Calculated properties

According to GGA-PBEsol, a (110)-oriented surface of intermetallic Mg2ScPd (F-43m) (4.7 Å slab) has a workfunction of 3.79 eV.